{"formula": "ZrV3O9", "sg": "Cc, no. 9", "xc": "r²SCAN+U and HSE06", "frequency of the strongest IR mode [cm⁻¹]": 746, "infrared intensity IIR of the strongest IR-active phonon [km/mol]": 2589, "sum of IR intensities [km/mol]": 24575, "frequency of the highest polar LO mode [cm⁻¹]": 1018}